Relaxed structures from a DFT study of the etch step (*O)SiF3 + H2O(g) → *OH + SiF3(OH)(g) (H2O breaking the last Si-O back bond; once the site has reacted with 1 HF) on α-quartz SiO2(0001) with 9.7 F per nm²

They can include metastable forms, forms that only their symmetry keeps from distorting, and reference structures, such as a clean host or a free molecule. Many lattices were held, and may come from another functional. Learned potentials proposed many of the starting structures, and made any amorphous part.

A slab (15 F, 17 H, 71 O and 35 Si atoms), relaxed in r2SCAN+rVV10 with the first 56 atoms held:
138
Lattice="12.8783 0 0 -6.4392 11.153 0 0 0 25" pbc="T T F"
O 4.898 0.035 6
H 0.004 0.703 6.009
O 0.299 1.628 6
H 8.283 2.296 6.009
O 8.578 3.221 6
H 3.683 3.89 6.009
O 3.978 4.815 6
H -0.916 5.483 6.009
O -0.621 6.408 6
H 7.363 7.076 6.009
O 7.658 8.001 6
H 2.764 8.669 6.009
O 3.058 9.595 6
H -1.836 10.263 6.009
H 6.634 0.006 6.192
H 2.035 1.599 6.192
H 10.314 3.192 6.192
H 5.714 4.786 6.192
H 1.115 6.379 6.192
H -3.484 7.972 6.192
H 4.794 9.565 6.192
O 7.541 0.274 6.441
O 2.942 1.867 6.441
O -1.658 3.46 6.441
O 6.621 5.053 6.441
O 2.022 6.647 6.441
O -2.578 8.24 6.441
O 5.701 9.833 6.441
Si 4.106 0.968 7.098
Si -0.493 2.562 7.098
Si 7.786 4.155 7.098
Si 3.187 5.748 7.098
Si -1.413 7.341 7.098
Si 6.866 8.935 7.098
Si 2.267 10.528 7.098
O 9.677 0.513 7.697
O 5.077 2.107 7.697
O 0.478 3.7 7.697
O 8.757 5.293 7.697
O 4.157 6.887 7.697
O -0.442 8.48 7.697
O -5.042 10.073 7.697
O -0.869 1.538 8.291
O 7.41 3.131 8.291
O 2.81 4.724 8.291
O -1.789 6.317 8.291
O 6.49 7.911 8.291
O 1.891 9.504 8.291
O -2.709 11.097 8.291
Si 10.744 0.739 8.89
Si 6.144 2.333 8.89
Si 1.545 3.926 8.89
Si -3.054 5.519 8.89
Si 5.225 7.113 8.89
Si 0.625 8.706 8.89
Si -3.974 10.299 8.89
O 6.635 0.921 9.495
O 2.063 2.537 9.54
O 10.331 4.105 9.473
O 5.725 5.707 9.499
O 1.128 7.296 9.483
O -3.468 8.892 9.495
O 4.802 10.473 9.471
O 10.041 1.569 10.085
O 5.444 3.172 10.082
O 0.828 4.768 10.072
O 9.123 6.358 10.086
O 4.492 7.938 10.069
O -0.072 9.547 10.09
O -4.678 11.147 10.074
Si 4.421 9.436 10.648
Si 1.736 1.473 10.723
Si 9.978 3.071 10.664
Si 5.384 4.663 10.687
Si 0.788 6.26 10.676
Si -3.809 7.856 10.688
Si -0.137 11.044 10.698
O 8.501 3.354 11.239
O 2.946 9.722 11.225
O 4.849 0.166 11.332
O 0.255 1.765 11.309
O 3.912 4.921 11.291
O -0.682 6.539 11.277
O 7.594 8.146 11.281
O 7.389 0.096 11.883
O 2.789 1.595 11.945
O -1.837 3.263 11.865
O 6.464 4.858 11.877
O 1.875 6.448 11.858
O -2.737 8.028 11.89
O 5.469 9.607 11.861
Si 6.814 8.951 12.445
Si -0.503 2.594 12.47
Si 7.784 4.138 12.457
Si 3.178 5.734 12.482
Si -1.404 7.339 12.482
Si 2.269 10.529 12.454
Si 4.138 0.945 12.569
O 9.722 0.484 13.049
O -5.066 10.098 12.998
O 5.063 2.161 13.126
O 0.423 3.779 13.057
O 8.768 5.272 13.063
O 4.164 6.862 13.085
O -0.41 8.45 13.099
O 7.45 3.094 13.632
O 1.929 9.501 13.647
O -0.868 1.591 13.686
O 2.786 4.723 13.677
O -1.773 6.299 13.665
O 6.483 7.946 13.668
H -5.317 10.595 13.792
O -2.526 11.051 13.767
H -3.842 9.052 13.948
Si 10.818 0.661 14.213
Si 1.529 3.897 14.226
Si -3.004 5.443 14.214
Si 5.28 7.046 14.229
Si 0.745 8.587 14.214
Si 6.19 2.323 14.27
F 1.985 2.453 14.637
F 1.33 7.171 14.579
F 5.012 10.423 14.61
F 6.693 0.908 14.75
F 10.391 4.053 14.729
F 5.885 5.661 14.658
O -3.223 8.942 14.695
H -3.626 8.348 15.345
F 9.221 6.189 15.442
Si -2.904 10.882 15.352
F 10.155 1.25 15.499
F 5.689 3.136 15.502
F 0.903 4.573 15.489
F 4.641 7.698 15.499
F 0.173 9.198 15.53
F -4.49 10.935 15.572
F 3.955 1.191 15.854
F -2.148 10.079 16.483

A slab (15 F, 17 H, 71 O and 35 Si atoms), relaxed in r2SCAN+rVV10 with the first 56 atoms held:
138
Lattice="12.8783 0 0 -6.4392 11.153 0 0 0 25" pbc="T T F"
O 4.898 0.035 6
H 0.004 0.703 6.009
O 0.299 1.628 6
H 8.283 2.296 6.009
O 8.578 3.221 6
H 3.683 3.89 6.009
O 3.978 4.815 6
H -0.916 5.483 6.009
O -0.621 6.408 6
H 7.363 7.076 6.009
O 7.658 8.001 6
H 2.764 8.669 6.009
O 3.058 9.595 6
H -1.836 10.263 6.009
H 6.634 0.006 6.192
H 2.035 1.599 6.192
H 10.314 3.192 6.192
H 5.714 4.786 6.192
H 1.115 6.379 6.192
H -3.484 7.972 6.192
H 4.794 9.565 6.192
O 7.541 0.274 6.441
O 2.942 1.867 6.441
O -1.658 3.46 6.441
O 6.621 5.053 6.441
O 2.022 6.647 6.441
O -2.578 8.24 6.441
O 5.701 9.833 6.441
Si 4.106 0.968 7.098
Si -0.493 2.562 7.098
Si 7.786 4.155 7.098
Si 3.187 5.748 7.098
Si -1.413 7.341 7.098
Si 6.866 8.935 7.098
Si 2.267 10.528 7.098
O 9.677 0.513 7.697
O 5.077 2.107 7.697
O 0.478 3.7 7.697
O 8.757 5.293 7.697
O 4.157 6.887 7.697
O -0.442 8.48 7.697
O -5.042 10.073 7.697
O -0.869 1.538 8.291
O 7.41 3.131 8.291
O 2.81 4.724 8.291
O -1.789 6.317 8.291
O 6.49 7.911 8.291
O 1.891 9.504 8.291
O -2.709 11.097 8.291
Si 10.744 0.739 8.89
Si 6.144 2.333 8.89
Si 1.545 3.926 8.89
Si -3.054 5.519 8.89
Si 5.225 7.113 8.89
Si 0.625 8.706 8.89
Si -3.974 10.299 8.89
O 6.679 0.924 9.464
O 2.045 2.52 9.502
O 10.317 4.111 9.498
O 5.726 5.704 9.496
O 1.125 7.296 9.49
O -3.47 8.892 9.497
O 4.795 10.479 9.493
O 10.046 1.576 10.086
O 5.447 3.165 10.087
O 0.837 4.764 10.08
O 9.124 6.363 10.087
O 4.497 7.941 10.071
O -0.077 9.545 10.081
O -4.683 11.137 10.078
Si 1.713 1.474 10.695
Si 9.983 3.069 10.689
Si 5.386 4.661 10.684
Si 0.791 6.257 10.683
Si -3.811 7.859 10.694
Si 4.432 9.434 10.674
Si -0.134 11.052 10.658
O 4.826 0.218 11.196
O 0.233 1.75 11.284
O 8.512 3.328 11.295
O 3.914 4.922 11.286
O -0.68 6.531 11.289
O 7.603 8.153 11.306
O 2.954 9.71 11.26
O 7.363 0.08 11.872
O 2.781 1.649 11.892
O -1.818 3.263 11.883
O 6.465 4.848 11.877
O 1.873 6.441 11.87
O -2.734 8.039 11.891
O 5.487 9.59 11.883
Si 4.101 0.913 12.476
Si -0.496 2.555 12.479
Si 7.762 4.118 12.491
Si 3.183 5.73 12.482
Si -1.411 7.337 12.484
Si 6.838 8.947 12.49
Si 2.241 10.52 12.467
O -5.076 10.118 13.045
O 9.679 0.488 13.065
O 5.052 2.043 13.137
O 0.473 3.686 13.098
O 8.742 5.247 13.115
O 4.167 6.859 13.086
O -0.438 8.454 13.113
H -3.224 10.255 13.367
O -2.607 10.963 13.614
O -0.877 1.535 13.675
O 7.383 3.097 13.676
O 2.808 4.714 13.678
O -1.793 6.301 13.669
O 6.484 7.928 13.697
O 1.887 9.508 13.672
H -5.257 10.5 13.918
Si 10.79 0.641 14.218
Si 1.598 3.831 14.243
Si -2.993 5.409 14.224
Si 5.278 7.025 14.238
Si 0.694 8.609 14.247
Si 6.19 2.194 14.26
F 1.273 7.194 14.63
F 4.943 10.391 14.63
F 6.793 0.797 14.662
F 2.145 2.42 14.669
F 10.432 4.018 14.704
F 5.86 5.622 14.658
O -3.046 8.868 15.445
F 10.154 1.264 15.503
F 0.967 4.488 15.516
F 9.275 6.118 15.501
F 4.632 7.658 15.515
F 5.599 2.848 15.552
F 0.098 9.223 15.555
F -4.688 10.88 15.727
H -3.302 7.995 15.765
Si -3.417 10.15 16.338
F 4.184 0.034 16.437
F -3.818 9.721 17.795

A slab (15 F, 17 H, 71 O and 35 Si atoms), relaxed in r2SCAN+rVV10 with the first 56 atoms held:
138
Lattice="12.8783 0 0 -6.4392 11.153 0 0 0 25" pbc="T T F"
O 4.898 0.035 6
H 0.004 0.703 6.009
O 0.299 1.628 6
H 8.283 2.296 6.009
O 8.578 3.221 6
H 3.683 3.89 6.009
O 3.978 4.815 6
H -0.916 5.483 6.009
O -0.621 6.408 6
H 7.363 7.076 6.009
O 7.658 8.001 6
H 2.764 8.669 6.009
O 3.058 9.595 6
H -1.836 10.263 6.009
H 6.634 0.006 6.192
H 2.035 1.599 6.192
H 10.314 3.192 6.192
H 5.714 4.786 6.192
H 1.115 6.379 6.192
H -3.484 7.972 6.192
H 4.794 9.565 6.192
O 7.541 0.274 6.441
O 2.942 1.867 6.441
O -1.658 3.46 6.441
O 6.621 5.053 6.441
O 2.022 6.647 6.441
O -2.578 8.24 6.441
O 5.701 9.833 6.441
Si 4.106 0.968 7.098
Si -0.493 2.562 7.098
Si 7.786 4.155 7.098
Si 3.187 5.748 7.098
Si -1.413 7.341 7.098
Si 6.866 8.935 7.098
Si 2.267 10.528 7.098
O 9.677 0.513 7.697
O 5.077 2.107 7.697
O 0.478 3.7 7.697
O 8.757 5.293 7.697
O 4.157 6.887 7.697
O -0.442 8.48 7.697
O -5.042 10.073 7.697
O -0.869 1.538 8.291
O 7.41 3.131 8.291
O 2.81 4.724 8.291
O -1.789 6.317 8.291
O 6.49 7.911 8.291
O 1.891 9.504 8.291
O -2.709 11.097 8.291
Si 10.744 0.739 8.89
Si 6.144 2.333 8.89
Si 1.545 3.926 8.89
Si -3.054 5.519 8.89
Si 5.225 7.113 8.89
Si 0.625 8.706 8.89
Si -3.974 10.299 8.89
O 6.631 0.917 9.49
O 2.052 2.525 9.515
O 10.332 4.112 9.491
O 5.731 5.705 9.491
O 1.12 7.292 9.481
O -3.47 8.892 9.495
O 4.796 10.475 9.484
O 10.05 1.578 10.088
O 5.452 3.171 10.086
O 0.844 4.764 10.083
O 9.124 6.366 10.085
O 4.489 7.936 10.067
O -0.077 9.539 10.088
O -4.675 11.142 10.076
Si 1.718 1.472 10.702
Si 10.009 3.074 10.688
Si 5.399 4.667 10.684
Si 0.798 6.259 10.68
Si -3.799 7.863 10.698
Si 4.429 9.43 10.663
Si -0.143 11.035 10.685
O 2.95 9.718 11.24
O 4.83 0.142 11.306
O 0.244 1.739 11.299
O 8.538 3.347 11.291
O 3.93 4.928 11.293
O -0.668 6.517 11.301
O 7.619 8.159 11.318
O 7.375 0.09 11.874
O 2.79 1.643 11.907
O -1.789 3.267 11.875
O 6.489 4.867 11.865
O 1.893 6.47 11.85
O -2.706 8.04 11.877
O 5.473 9.582 11.876
Si 4.129 0.98 12.499
Si -0.469 2.57 12.491
Si 7.81 4.176 12.472
Si 3.189 5.745 12.476
Si -1.394 7.34 12.487
Si 6.843 8.973 12.48
Si 2.262 10.536 12.453
O 9.697 0.512 13.04
O 5.117 2.155 13.034
O -5.103 10.183 12.997
O 0.519 3.681 13.094
O 8.785 5.312 13.074
O 4.179 6.874 13.078
O -0.398 8.464 13.086
O -0.86 1.544 13.685
O 7.445 3.168 13.683
O 2.795 4.743 13.666
O -1.768 6.339 13.697
O 6.488 7.964 13.699
O 1.921 9.531 13.669
H -5.436 10.691 13.749
O 3.871 0.015 13.757
Si 10.787 0.669 14.212
Si 6.23 2.266 14.191
Si -2.985 5.453 14.236
Si 5.295 7.039 14.222
Si 0.732 8.614 14.221
Si 1.594 3.892 14.298
F 6.773 0.845 14.599
F 5.878 5.629 14.634
F 1.328 7.216 14.63
F 4.924 10.415 14.638
F 2.109 2.471 14.743
F 10.437 4.036 14.651
F -2.882 8.922 14.989
Si -2.988 10.481 15.126
F 10.124 1.296 15.482
F 5.596 2.879 15.493
F 0.799 4.586 15.453
F 9.248 6.1 15.507
F 4.638 7.623 15.523
F 0.102 9.239 15.511
F -4.465 10.834 15.54
H 4.232 4.194 16.306
F -2.062 10.965 16.287
O 3.3 4.406 16.432
H 3.28 5.331 16.695

A slab (15 F, 17 H, 71 O and 35 Si atoms), relaxed in r2SCAN+rVV10 with the first 56 atoms held:
138
Lattice="12.8783 0 0 -6.4392 11.153 0 0 0 25" pbc="T T F"
O 4.898 0.035 6
H 0.004 0.703 6.009
O 0.299 1.628 6
H 8.283 2.296 6.009
O 8.578 3.221 6
H 3.683 3.89 6.009
O 3.978 4.815 6
H -0.916 5.483 6.009
O -0.621 6.408 6
H 7.363 7.076 6.009
O 7.658 8.001 6
H 2.764 8.669 6.009
O 3.058 9.595 6
H -1.836 10.263 6.009
H 6.634 0.006 6.192
H 2.035 1.599 6.192
H 10.314 3.192 6.192
H 5.714 4.786 6.192
H 1.115 6.379 6.192
H -3.484 7.972 6.192
H 4.794 9.565 6.192
O 7.541 0.274 6.441
O 2.942 1.867 6.441
O -1.658 3.46 6.441
O 6.621 5.053 6.441
O 2.022 6.647 6.441
O -2.578 8.24 6.441
O 5.701 9.833 6.441
Si 4.106 0.968 7.098
Si -0.493 2.562 7.098
Si 7.786 4.155 7.098
Si 3.187 5.748 7.098
Si -1.413 7.341 7.098
Si 6.866 8.935 7.098
Si 2.267 10.528 7.098
O 9.677 0.513 7.697
O 5.077 2.107 7.697
O 0.478 3.7 7.697
O 8.757 5.293 7.697
O 4.157 6.887 7.697
O -0.442 8.48 7.697
O -5.042 10.073 7.697
O -0.869 1.538 8.291
O 7.41 3.131 8.291
O 2.81 4.724 8.291
O -1.789 6.317 8.291
O 6.49 7.911 8.291
O 1.891 9.504 8.291
O -2.709 11.097 8.291
Si 10.744 0.739 8.89
Si 6.144 2.333 8.89
Si 1.545 3.926 8.89
Si -3.054 5.519 8.89
Si 5.225 7.113 8.89
Si 0.625 8.706 8.89
Si -3.974 10.299 8.89
O 6.632 0.919 9.492
O 2.051 2.525 9.515
O 10.33 4.111 9.49
O 5.734 5.706 9.49
O 1.123 7.294 9.484
O -3.467 8.892 9.491
O 4.797 10.476 9.485
O 10.048 1.577 10.086
O 5.45 3.172 10.086
O 0.843 4.765 10.082
O 9.122 6.365 10.084
O 4.488 7.936 10.066
O -0.079 9.54 10.086
O -4.675 11.143 10.076
Si 1.717 1.473 10.702
Si 10.003 3.073 10.685
Si 5.397 4.669 10.684
Si 0.797 6.259 10.682
Si -3.804 7.863 10.693
Si 4.426 9.43 10.662
Si -0.143 11.034 10.685
O 2.945 9.716 11.234
O 4.83 0.143 11.305
O 0.244 1.744 11.299
O 8.531 3.345 11.287
O 3.93 4.939 11.291
O -0.672 6.521 11.295
O 7.61 8.161 11.299
O 7.373 0.086 11.876
O 2.79 1.643 11.906
O -1.798 3.264 11.875
O 6.484 4.864 11.867
O 1.886 6.465 11.858
O -2.717 8.039 11.877
O 5.466 9.578 11.879
Si 4.125 0.975 12.499
Si -0.477 2.57 12.49
Si 7.807 4.174 12.47
Si 3.186 5.743 12.483
Si -1.4 7.342 12.482
Si 6.836 8.959 12.475
Si 2.259 10.526 12.453
O 9.693 0.5 13.043
O 5.11 2.145 13.049
O -5.108 10.167 12.996
O 0.499 3.688 13.099
O 8.784 5.307 13.072
O 4.162 6.868 13.106
O -0.41 8.472 13.079
O 3.86 0 13.75
O -0.866 1.543 13.682
O 7.444 3.164 13.681
O 2.792 4.714 13.651
O -1.77 6.34 13.693
O 6.491 7.935 13.68
O 1.918 9.514 13.663
H -5.437 10.665 13.755
Si 10.786 0.662 14.211
Si 6.238 2.253 14.191
Si -2.988 5.456 14.233
Si 5.289 7.039 14.243
Si 0.72 8.611 14.217
Si 1.59 3.877 14.29
F 6.787 0.833 14.591
F 1.289 7.206 14.631
F 4.931 10.415 14.643
F 2.092 2.442 14.72
F 10.434 4.041 14.657
F 5.869 5.63 14.655
F -2.843 8.929 15.035
Si -2.986 10.487 15.13
F 10.124 1.294 15.48
F 5.618 2.854 15.508
F 0.812 4.546 15.473
F 9.243 6.108 15.5
F 4.673 7.685 15.527
F 0.091 9.254 15.5
F -4.473 10.812 15.537
H 4.211 4.01 16.28
O 3.369 4.478 16.303
F -2.08 11.029 16.285
H 3.059 4.408 17.211

A slab (15 F, 17 H, 71 O and 35 Si atoms), relaxed in r2SCAN+rVV10 with the first 56 atoms held:
138
Lattice="12.8783 0 0 -6.4392 11.153 0 0 0 25" pbc="T T F"
O 4.898 0.035 6
H 0.004 0.703 6.009
O 0.299 1.628 6
H 8.283 2.296 6.009
O 8.578 3.221 6
H 3.683 3.89 6.009
O 3.978 4.815 6
H -0.916 5.483 6.009
O -0.621 6.408 6
H 7.363 7.076 6.009
O 7.658 8.001 6
H 2.764 8.669 6.009
O 3.058 9.595 6
H -1.836 10.263 6.009
H 6.634 0.006 6.192
H 2.035 1.599 6.192
H 10.314 3.192 6.192
H 5.714 4.786 6.192
H 1.115 6.379 6.192
H -3.484 7.972 6.192
H 4.794 9.565 6.192
O 7.541 0.274 6.441
O 2.942 1.867 6.441
O -1.658 3.46 6.441
O 6.621 5.053 6.441
O 2.022 6.647 6.441
O -2.578 8.24 6.441
O 5.701 9.833 6.441
Si 4.106 0.968 7.098
Si -0.493 2.562 7.098
Si 7.786 4.155 7.098
Si 3.187 5.748 7.098
Si -1.413 7.341 7.098
Si 6.866 8.935 7.098
Si 2.267 10.528 7.098
O 9.677 0.513 7.697
O 5.077 2.107 7.697
O 0.478 3.7 7.697
O 8.757 5.293 7.697
O 4.157 6.887 7.697
O -0.442 8.48 7.697
O -5.042 10.073 7.697
O -0.869 1.538 8.291
O 7.41 3.131 8.291
O 2.81 4.724 8.291
O -1.789 6.317 8.291
O 6.49 7.911 8.291
O 1.891 9.504 8.291
O -2.709 11.097 8.291
Si 10.744 0.739 8.89
Si 6.144 2.333 8.89
Si 1.545 3.926 8.89
Si -3.054 5.519 8.89
Si 5.225 7.113 8.89
Si 0.625 8.706 8.89
Si -3.974 10.299 8.89
O 6.606 0.916 9.509
O 2.058 2.534 9.538
O 10.323 4.104 9.48
O 5.735 5.709 9.494
O 1.126 7.294 9.479
O -3.46 8.891 9.478
O 4.812 10.473 9.463
O 10.047 1.571 10.09
O 5.455 3.176 10.083
O 0.847 4.773 10.084
O 9.128 6.368 10.087
O 4.472 7.932 10.055
O -0.072 9.535 10.094
O -4.676 11.147 10.074
Si 4.427 9.431 10.637
Si 1.731 1.469 10.722
Si 9.992 3.072 10.676
Si 5.41 4.667 10.685
Si 0.822 6.268 10.689
Si -3.782 7.871 10.693
Si -0.155 11.025 10.704
O 2.944 9.748 11.185
O 0.256 1.765 11.312
O 8.525 3.341 11.286
O 3.948 4.918 11.311
O 7.639 8.192 11.306
O 4.822 0.09 11.351
O -0.618 6.54 11.354
O 1.941 6.478 11.839
O -2.666 8.051 11.843
O 7.372 0.09 11.887
O 2.797 1.61 11.938
O -1.806 3.278 11.861
O 6.496 4.871 11.867
O 5.456 9.567 11.856
Si 2.278 10.538 12.425
Si -0.493 2.586 12.479
Si 7.814 4.177 12.473
Si 3.235 5.772 12.481
Si -1.38 7.37 12.518
Si 6.857 9.024 12.456
Si 4.121 0.92 12.553
O -5.175 10.312 12.917
O 9.711 0.513 13.019
O 5.121 2.119 13.034
O 0.466 3.746 13.077
O 8.793 5.307 13.071
O 4.235 6.881 13.085
O -0.401 8.491 13.163
O 1.981 9.494 13.616
O -0.877 1.6 13.701
O 7.446 3.165 13.683
O 2.817 4.769 13.686
O -1.77 6.352 13.709
O 6.533 8.028 13.694
H -5.299 10.576 13.84
O 3.887 0.013 13.854
Si 10.787 0.683 14.204
Si 6.232 2.262 14.183
Si 1.562 3.949 14.225
Si -2.991 5.471 14.242
Si 5.356 7.089 14.226
Si 0.815 8.579 14.216
F 1.388 7.142 14.517
F -3.233 8.863 14.503
F 6.773 0.854 14.647
F 5.959 5.689 14.636
F 4.942 10.443 14.635
F 2.094 2.526 14.702
F 10.446 4.057 14.661
Si -3.048 10.325 15.147
F 10.098 1.3 15.466
F 5.57 2.88 15.477
F 0.931 4.592 15.503
F 9.227 6.098 15.513
F 4.685 7.686 15.509
F -4.581 10.595 15.519
F 0.359 9.165 15.589
H 3.166 1.734 15.893
O 3.578 0.949 16.282
F -2.027 9.9 16.273
H 4.474 1.189 16.544

A slab (15 F, 17 H, 71 O and 35 Si atoms), relaxed in r2SCAN+rVV10 with the first 56 atoms held:
138
Lattice="12.8783 0 0 -6.4392 11.153 0 0 0 25" pbc="T T F"
O 4.898 0.035 6
H 0.004 0.703 6.009
O 0.299 1.628 6
H 8.283 2.296 6.009
O 8.578 3.221 6
H 3.683 3.89 6.009
O 3.978 4.815 6
H -0.916 5.483 6.009
O -0.621 6.408 6
H 7.363 7.076 6.009
O 7.658 8.001 6
H 2.764 8.669 6.009
O 3.058 9.595 6
H -1.836 10.263 6.009
H 6.634 0.006 6.192
H 2.035 1.599 6.192
H 10.314 3.192 6.192
H 5.714 4.786 6.192
H 1.115 6.379 6.192
H -3.484 7.972 6.192
H 4.794 9.565 6.192
O 7.541 0.274 6.441
O 2.942 1.867 6.441
O -1.658 3.46 6.441
O 6.621 5.053 6.441
O 2.022 6.647 6.441
O -2.578 8.24 6.441
O 5.701 9.833 6.441
Si 4.106 0.968 7.098
Si -0.493 2.562 7.098
Si 7.786 4.155 7.098
Si 3.187 5.748 7.098
Si -1.413 7.341 7.098
Si 6.866 8.935 7.098
Si 2.267 10.528 7.098
O 9.677 0.513 7.697
O 5.077 2.107 7.697
O 0.478 3.7 7.697
O 8.757 5.293 7.697
O 4.157 6.887 7.697
O -0.442 8.48 7.697
O -5.042 10.073 7.697
O -0.869 1.538 8.291
O 7.41 3.131 8.291
O 2.81 4.724 8.291
O -1.789 6.317 8.291
O 6.49 7.911 8.291
O 1.891 9.504 8.291
O -2.709 11.097 8.291
Si 10.744 0.739 8.89
Si 6.144 2.333 8.89
Si 1.545 3.926 8.89
Si -3.054 5.519 8.89
Si 5.225 7.113 8.89
Si 0.625 8.706 8.89
Si -3.974 10.299 8.89
O 6.635 0.919 9.494
O 2.045 2.524 9.517
O 10.324 4.112 9.498
O 5.734 5.706 9.491
O 1.141 7.298 9.483
O -3.467 8.891 9.483
O 4.791 10.474 9.484
O 10.053 1.578 10.09
O 5.447 3.172 10.083
O 0.847 4.766 10.084
O 9.122 6.367 10.082
O 4.488 7.935 10.068
O -0.08 9.537 10.085
O -4.68 11.141 10.076
Si 1.716 1.47 10.703
Si 9.994 3.074 10.693
Si 5.405 4.667 10.685
Si 0.803 6.264 10.678
Si -3.804 7.866 10.689
Si 4.422 9.429 10.663
Si -0.144 11.032 10.684
O 2.941 9.708 11.24
O 4.823 0.139 11.29
O 0.247 1.747 11.313
O 8.527 3.336 11.304
O 3.935 4.934 11.292
O -0.665 6.543 11.275
O 7.61 8.171 11.293
O 7.366 0.073 11.882
O 2.789 1.642 11.905
O -1.801 3.267 11.882
O 6.489 4.862 11.867
O 1.886 6.448 11.869
O -2.715 8.056 11.866
O 5.467 9.587 11.874
Si 4.132 0.974 12.49
Si -0.493 2.559 12.496
Si 7.807 4.172 12.491
Si 3.205 5.752 12.478
Si -1.409 7.338 12.472
Si 6.843 8.978 12.466
Si 2.247 10.508 12.461
O 5.113 2.151 13.02
O -5.105 10.191 12.981
O 9.684 0.481 13.055
O 0.486 3.679 13.13
O 8.78 5.3 13.088
O 4.178 6.883 13.091
O -0.424 8.454 13.104
O -1.788 6.298 13.632
O 3.878 -0.001 13.744
O -0.883 1.545 13.695
O 7.427 3.164 13.697
O 2.83 4.73 13.675
O 6.5 7.966 13.683
O 1.906 9.49 13.665
H -5.404 10.649 13.777
Si 10.774 0.651 14.223
Si 6.2 2.277 14.205
Si 1.643 3.823 14.234
Si 5.308 7.053 14.229
Si 0.707 8.593 14.238
Si -3.015 5.504 14.277
F 6.741 0.856 14.619
F 2.214 2.412 14.645
F 5.884 5.644 14.635
F 1.293 7.188 14.643
F 4.936 10.411 14.653
F 10.352 4.091 14.773
F -2.832 8.936 15.041
Si -2.963 10.494 15.13
F 9.121 6.242 15.441
F 10.113 1.279 15.493
F 5.526 2.895 15.476
F 4.665 7.672 15.515
F 0.11 9.254 15.524
F -4.453 10.83 15.526
F 1.053 4.44 15.556
O -1.112 6.274 16.29
F -2.065 11.036 16.288
H -0.304 5.755 16.36
H -1.409 6.418 17.194

A slab (12 F, 16 H, 70 O and 34 Si atoms), relaxed in r2SCAN+rVV10 with the first 56 atoms held:
132
Lattice="12.8783 0 0 -6.4392 11.153 0 0 0 25" pbc="T T F"
O 4.898 0.035 6
H 0.004 0.703 6.009
O 0.299 1.628 6
H 8.283 2.296 6.009
O 8.578 3.221 6
H 3.683 3.89 6.009
O 3.978 4.815 6
H -0.916 5.483 6.009
O -0.621 6.408 6
H 7.363 7.076 6.009
O 7.658 8.001 6
H 2.764 8.669 6.009
O 3.058 9.595 6
H -1.836 10.263 6.009
H 6.634 0.006 6.192
H 2.035 1.599 6.192
H 10.314 3.192 6.192
H 5.714 4.786 6.192
H 1.115 6.379 6.192
H -3.484 7.972 6.192
H 4.794 9.565 6.192
O 7.541 0.274 6.441
O 2.942 1.867 6.441
O -1.658 3.46 6.441
O 6.621 5.053 6.441
O 2.022 6.647 6.441
O -2.578 8.24 6.441
O 5.701 9.833 6.441
Si 4.106 0.968 7.098
Si -0.493 2.562 7.098
Si 7.786 4.155 7.098
Si 3.187 5.748 7.098
Si -1.413 7.341 7.098
Si 6.866 8.935 7.098
Si 2.267 10.528 7.098
O 9.677 0.513 7.697
O 5.077 2.107 7.697
O 0.478 3.7 7.697
O 8.757 5.293 7.697
O 4.157 6.887 7.697
O -0.442 8.48 7.697
O -5.042 10.073 7.697
O -0.869 1.538 8.291
O 7.41 3.131 8.291
O 2.81 4.724 8.291
O -1.789 6.317 8.291
O 6.49 7.911 8.291
O 1.891 9.504 8.291
O -2.709 11.097 8.291
Si 10.744 0.739 8.89
Si 6.144 2.333 8.89
Si 1.545 3.926 8.89
Si -3.054 5.519 8.89
Si 5.225 7.113 8.89
Si 0.625 8.706 8.89
Si -3.974 10.299 8.89
O 6.661 0.921 9.474
O 2.052 2.521 9.5
O 10.318 4.112 9.503
O 5.725 5.705 9.496
O 1.127 7.295 9.492
O -3.467 8.893 9.494
O 4.798 10.481 9.496
O 10.041 1.575 10.084
O 5.447 3.168 10.085
O 0.84 4.759 10.083
O 9.123 6.371 10.084
O 4.503 7.943 10.075
O -0.079 9.54 10.081
O -4.684 11.139 10.076
Si 1.722 1.477 10.692
Si 9.975 3.067 10.689
Si 5.388 4.661 10.685
Si 0.795 6.254 10.683
Si -3.793 7.866 10.698
Si 4.434 9.436 10.675
Si -0.148 11.043 10.665
O 4.814 0.179 11.222
O 0.243 1.757 11.284
O 8.504 3.328 11.292
O 3.916 4.921 11.289
O -0.676 6.514 11.289
O 7.638 8.185 11.336
O 2.956 9.714 11.258
O 7.358 0.075 11.871
O 2.784 1.643 11.896
O -1.828 3.248 11.887
O 6.467 4.856 11.874
O 1.874 6.434 11.873
O -2.706 8.043 11.882
O 5.487 9.599 11.888
Si 4.102 0.907 12.494
Si -0.499 2.555 12.475
Si 7.773 4.138 12.488
Si 3.181 5.718 12.488
Si -1.394 7.33 12.484
Si 6.832 8.953 12.503
Si 2.239 10.524 12.462
O 9.67 0.506 13.054
O 5.095 2.043 13.089
O 0.451 3.691 13.111
O 8.76 5.268 13.085
O 4.156 6.846 13.107
O -0.404 8.441 13.1
O -5.129 10.152 13.113
H -3.41 10.459 13.583
O -0.858 1.501 13.657
O 7.397 3.128 13.685
O 2.804 4.688 13.672
O -1.789 6.317 13.679
O 6.477 7.911 13.683
O 1.905 9.515 13.675
H -5.582 10.781 13.689
O -2.624 11.021 13.68
Si 10.771 0.658 14.211
Si 6.208 2.202 14.236
Si 1.586 3.825 14.248
Si -3.015 5.455 14.24
Si 5.282 7.008 14.245
Si 0.72 8.599 14.241
F 6.823 0.81 14.641
F 1.313 7.191 14.625
F 4.907 10.407 14.647
F 2.103 2.398 14.666
F 10.406 4.059 14.72
F 5.861 5.603 14.655
F 10.148 1.32 15.482
F 5.579 2.827 15.525
F 0.978 4.486 15.528
F 9.219 6.174 15.473
F 4.652 7.646 15.528
F 0.105 9.206 15.543
